Q: What does GGA-PBEsol give for platinum-site cobalt (Co_{Pt}) (site 1 of 4) in Pt9ZnIn2 (P4/mmm, tetragonal) (1 out of 18)?
A: The lattice constant a is 3.962 Å, the lattice parameter c is 11.70 Å, the mean distance between the dopant and its 12 nearest neighbours is 2.704 Å and the change in average atomic volume is -0.969 %.

Q: What does HSE give for Ga3Al2P5 (Imm2, orthorhombic)?
A: The lattice constant a is 3.871 Å, the lattice constant b is 19.34 Å, the lattice parameter c is 5.466 Å, the ρ is 3.392 g/cm3, the avg. NN distance r_NN is 2.367 Å and the separation of the closest pair of atoms is 2.367 Å.

Task: estimate the HSE result for Y2C3N6 (R-3c).
Answer: lattice constant a 6.458 Å, lattice parameter c 29.62 Å, ρ 2.773 g/cm3, avg. NN distance r_NN 1.423 Å and average bond length from Y to its 6 closest atoms 2.358 Å

Q: What does r²SCAN give for V2W (I4/mmm, tetragonal)?
A: The lattice constant a is 3.053 Å and the lattice parameter c is 9.076 Å.

Q: What does r²SCAN give for MoNi2Cu (P4/mmm)?
A: The lattice constant a is 2.608 Å and the lattice parameter c is 7.010 Å.

Q: What does r²SCAN give for Ga substituting for Cr in L12 CrPt3 (Pm-3m) (1 in 8)?
A: The lattice constant a is 3.898 Å, the mean distance between the dopant and its 12 nearest neighbours is 2.760 Å and the change in average atomic volume is 0.299 %.

Task: estimate the GGA-PBEsol result for Mg substituting for Mn in Mn3Fe2Si3 (P63/mcm) (1 in 12) (remark: doubtful).
Answer: lattice constant a 6.670 Å, lattice parameter c 4.618 Å, mean distance between the dopant and its 15 nearest neighbours 2.756 Å and change in average atomic volume 4.223 %

Task: estimate the HSE result for CsInBr3 (P-1).
Answer: lattice constant a 6.405 Å, lattice constant b 8.162 Å, lattice parameter c 9.467 Å, ρ 3.549 g/cm3, avg. NN distance r_NN 2.799 Å and separation of the closest pair of atoms 2.576 Å

Task: estimate the r²SCAN result for titanium-site silicon (Si_{Ti}) in H-phase Ti2AlC (1 out of 16).
Answer: lattice constant a 3.043 Å, lattice parameter c 13.65 Å, mean distance between the dopant and its 3 nearest neighbours 1.982 Å and change in average atomic volume -1.238 %

Task: estimate the rVV10 result for PuBr3 (Cmcm, orthorhombic).
Answer: lattice constant a 4.073 Å, lattice constant b 12.79 Å and lattice parameter c 9.214 Å

Q: What does r²SCAN give for Y6AsN2S2 (C2/m, monoclinic)?
A: The lattice constant a is 6.426 Å, the lattice constant b is 11.29 Å, the lattice parameter c is 6.555 Å, the ρ is 5.173 g/cm3, the avg. NN distance r_NN is 2.542 Å and the conventional unit cell angle β is 109.1 degrees.

Q: What does r²SCAN give for Pt3Cu2Al10 (I4/mmm, tetragonal)?
A: The lattice constant a is 4.117 Å and the lattice parameter c is 29.43 Å.

Q: What does r²SCAN give for In3GaAl4As8 (Pm, monoclinic)?
A: The lattice constant a is 8.241 Å, the lattice constant b is 4.122 Å and the lattice parameter c is 12.38 Å.

Q: What does r²SCAN give for a potassium-for-rubidium substitution in tetragonal RbCuO (I4/mmm, No. 139) (1 out of 12)?
A: The lattice constant a is 9.455 Å, the lattice parameter c is 5.798 Å, the mean distance between the dopant and its 4 nearest neighbours is 2.777 Å and the change in average atomic volume is -0.859 %.

Task: estimate the r²SCAN result for BeZn4S3Te2 (R3m).
Answer: lattice constant a 3.959 Å and lattice parameter c 48.68 Å

Q: What does r²SCAN give for Ga6AlAs7 (R3, rhombohedral)?
A: The lattice constant a is 10.61 Å and the lattice parameter c is 9.818 Å.

Task: estimate the r²SCAN result for In3AlN4 (Pmn21).
Answer: lattice constant a 3.418 Å, lattice constant b 12.08 Å and lattice parameter c 5.479 Å

Task: estimate the GGA-PBEsol result for a (0001) slab of CoCu4 (roughly 10 Å in thickness, corresponding to a {111} face of the cubic parent).
Answer: lattice constant a 2.495 Å, avg. NN distance r_NN 2.495 Å and thickness between the outermost atoms 8.205 Å

Q: What does r²SCAN give for Ti17MoSi6C6 (Amm2)?
A: The lattice constant a is 8.184 Å, the lattice constant b is 9.499 Å and the lattice parameter c is 10.38 Å.

Task: estimate the r²SCAN result for hafnium-site titanium (Ti_{Hf}) in Hf2Pt9Zn (P4/mmm, tetragonal) (1 out of 8).
Answer: lattice constant a 3.974 Å, lattice parameter c 11.81 Å, mean distance between the dopant and its 12 nearest neighbours 2.782 Å and change in average atomic volume -0.536 %

Q: What does GGA-PBEsol give for ruthenium-site gadolinium (Gd_{Ru}) in pyrite-type RuO2 (1 out of 8)?
A: The lattice constant a is 4.907 Å, the mean distance between the dopant and its 6 nearest neighbours is 2.234 Å and the change in average atomic volume is 5.686 %.

Task: estimate the r²SCAN result for MgLa3In12 (P4/mmm, tetragonal).
Answer: lattice constant a 4.766 Å and lattice parameter c 18.57 Å

Q: What does GGA-PBEsol give for ruthenium-site manganese (Mn_{Ru}) (next to 4 Mo, 4 Ni and 4 Ru) in MoRu4Ni3 (Pmm2, orthorhombic) (1 out of 16)?
A: The lattice constant a is 2.669 Å, the lattice constant b is 8.326 Å, the lattice parameter c is 4.491 Å, the mean distance between the dopant and its 12 nearest neighbours is 2.586 Å and the change in average atomic volume is -0.697 %.

Task: estimate the r²SCAN result for PdCuAl2 (Fm-3m, cubic).
Answer: lattice constant a 6.015 Å

Q: What does r²SCAN give for Li substituting for As (8-fold site) in NbAs2 (C2/m) (1 in 24)?
A: The lattice constant a is 9.434 Å, the lattice constant b is 3.419 Å, the lattice parameter c is 7.805 Å, the mean distance between the dopant and its 8 nearest neighbours is 2.860 Å and the change in average atomic volume is 0.064 %.

Q: What does r²SCAN give for FeCo3B4 (Pm, monoclinic)?
A: The lattice constant a is 3.922 Å, the lattice constant b is 3.012 Å and the lattice parameter c is 5.200 Å.

Q: What does r²SCAN give for zinc-site hafnium (Hf_{Zn}) in ilmenite-type ZnTiO3 (25% Hf substitution)?
A: The lattice constant a is 5.149 Å, the lattice parameter c is 14.01 Å, the mean distance between the dopant and its 6 nearest neighbours is 2.084 Å and the change in average atomic volume is 3.556 %.

Task: estimate the r²SCAN result for Sr2Au4AgSn3 (P-4m2, tetragonal).
Answer: lattice constant a 4.730 Å and lattice parameter c 10.99 Å

Task: estimate the r²SCAN result for SrZnF5 (C2/c, monoclinic).
Answer: lattice constant a 9.312 Å, lattice constant b 6.580 Å and lattice parameter c 7.996 Å

Q: What does GGA-PBEsol give for a (11-20) slab of YCuP (with a thickness of about 8 Å, orientation given in the ordered crystal's own axes)?
A: The lattice constant a is 3.894 Å, the lattice constant b is 6.743 Å, the avg. NN distance r_NN is 2.444 Å and the thickness between the outermost atoms is 5.907 Å.

Task: estimate the r²SCAN result for Ta substituting for Ca in SrCa2Zn9 (C2/m) (1 in 6).
Answer: lattice constant a 9.457 Å, lattice constant b 5.462 Å, lattice parameter c 9.078 Å, mean distance between the dopant and its 16 nearest neighbours 3.133 Å and change in average atomic volume -2.913 %

Q: What does r²SCAN give for MoCu5 (R-3c, rhombohedral)?
A: The lattice constant a is 4.472 Å and the lattice parameter c is 25.58 Å.